| compound | case | method | remark | net Mo gain per ALD cycle at a substrate temperature of 100 °C [atoms/nm²] |
|---|---|---|---|---|
| thermal ALD of Mo on Mo(111) using MoOCl4 and H2 | doses: 10 Pa for 2 s then 100 Pa for 10 s, with 5 s purges | a mean-field microkinetic model on optB88-vdW//rev-vdW-DF2 (worse than guessing on published processes) | this model missed its lab check; no growth of Mo; that may be false, as this functional puts deposition too far uphill | 0.00 |